DFT results

diamond-cubic germanium, As_Ge-S_Ge, at the experimental lattice parameters, charge state +1, C_3v symmetry; r²SCAN; mean distance from S to 3 Ge neighbours (for the defect's S, 64-site cell, one k-point): 2.378 Å; net spin moment: 0 μB